WC run on AgAl in P-6m2, (11-20) surface, 7.3 Å film finished: work function = 4.07 eV
PBE run on Heusler MnCo2Ge, neutral Ge_{Co} defect, 32 atoms/cell finished: average outward breathing displacement of the defect's nearest neighbours = 0.080 Å, maximum host-atom displacement = 0.142 Å